According to SCAN+rVV10, Ba3Mg6Pt3AgAu2 (Fmm2) has a density of electronic states g(E) within roughly 0.4 eV on either side of the Fermi level of 0.406 states/eV per atom and an energy relative to the composition-weighted average of BaMg₂PtAu and BaMg₂PtAg in their I4mm forms of 0.072 meV atom⁻¹. According to SG4, tetragonal Rb₄GaI₅(1 0 0) (I4) (22.5-Å-thick slab) has an electron affinity χ of 1.6 eV. According to HSE06, trigonal Ge₂As₂Te₅ (P3̄m1) has a computed width of the largest electronic gap close to E_F of 0.495 eV and a computed electronic gap between occupied and empty levels of 0.495 eV. According to PET-OMat-S (machine-learned potential), W incorporated on the In sublattice (WIn) in wurtzite indium nitride (on 1 of 18 sublattice sites) has a ΔE_sub of 0.6 eV. Measurements on undoped Ga2O3 (α, corundum, R-3c) find a band gap of 5.1 eV. According to HSE06, Li substituting for Ga in alpha-Ga2O3 (R-3c) (1 in 16) has a computed width of the largest electronic gap close to E_F of 3.232 eV, a computed electronic gap between occupied and empty levels of 0.676 eV, a total spin magnetic moment of the cell of 2 μ_B and a highest spin magnetic moment among all atomic sites of 0.519 μ_B. According to SOGGA, O incorporated on the F sublattice (OF) in a sheet of AcFBrI (on 1 of 9 sublattice sites) has a computed width of the largest electronic gap close to E_F of 3.535 eV and a computed electronic gap between occupied and empty levels of 0.000 eV. As measured, PbSe (Fm-3m) has a bulk modulus of 54.1 GPa (298 K). According to LDA, rock-salt PbSe (Fm-3m) has a bulk modulus B_0 of 60 GPa. According to r²SCAN, orthorhombic Ni₆CuAl₅ (Immm) has a density of electronic states g(E) within roughly 0.4 eV on either side of the Fermi level of 0.489 states/eV per atom. At the r²SCAN level, BaMgSnAs2 (Cmc21) shows a density of electronic states g(E) within roughly 0.2 eV on either side of the Fermi level of 0.078 states/eV per atom. According to HSE06, monoclinic K₂SrZn₂S₄(0 1 0) (C2/m) (6.0-Å-thick slab) has a surface energy σ of 0.5 J/m². At the r2SCAN+SOC level, P substituting for C in Zr4SiC2 (Cmcm) (1 in 8) (remark: doubtful: it includes the strain energy of another functional's geometry) shows a ΔE_sub of -0.6 eV. At the r²SCAN level, a neutral Rh vacancy (VRh) in hexagonal RhB (rhodium monoboride) (P6₃/mmc) (32-atom simulation cell) shows an average outward relaxation of the first-neighbor shell around the defect of 0.029 Å and a max. displacement of host atoms of 0.071 Å. According to r2SCAN+SOC, tetragonal Pd₁₂CuIn₃ (P4/mmm) has a density of electronic states g(E) within roughly 0.4 eV on either side of the Fermi level of 0.746 states/eV per atom. At the RS-DDH level, F substituting for Cl in K2MnCl6 (Fm-3m) (1 in 24) shows a computed electronic gap between occupied and empty levels of 2.662 eV, a total spin magnetic moment of the cell of 12 μ_B and a highest spin magnetic moment among all atomic sites of 3.290 μ_B. According to BEEF-vdW, a thin film exposing the (110) face of Zr₄FeAg (≈9-Å-thick layer) has a WF of 3.4 eV. At the r2SCAN+D3(BJ)-ATM level, Ta incorporated on the Hf sublattice (TaHf) (site 4 of 4) in trigonal ordered HfS₁.₅Se₀.₅ (P3m1) (on 1 of 12 sublattice sites) (remark: doubtful: the moment doesn't fit the electron count, so bands are partly filled on this k-mesh) shows a total spin magnetic moment of the cell of 0.625 μ_B and a highest spin magnetic moment among all atomic sites of 0.247 μ_B.